DFT results

## hydroxylated monoclinic ZrO2(-111) surface (4.5 bridging OH/nm²), Zr atom (in C2H6NZr; bonded to N, and to 4 O of the surface) of the adsorbed product of the step O-H* + (O)2Zr(NMe2)2* → (O)3Zr(NMe2)* + HNMe2 (earlier: Zr(NMe2)4 binds at O-H and loses NMe2 as HNMe2, then the grafted group loses NMe2 as HNMe2 to another O-H), coverage 0.75 per nm²
r2SCAN+rVV10 results
remark: the product may have lower forms
bond length d(Zr-N): 2.05 angstrom
shortest Zr(adsorbate)–O(surface) bond length: 1.90 angstrom
longest Zr–O bond length to the surface: 2.74 angstrom
Δz above the uppermost heavy atom of the adsorbate-free surface: 0.8 angstrom